Calculated properties

According to HSE, a neutral Ni vacancy (next to 3 Ag and 8 In) in PdNi2Ag3In9 in P3m1 (45-atom cell, from the pure elements) (remark: doubtful: it includes the strain energy of another functional's geometry) has a formation enthalpy of 0.71 eV.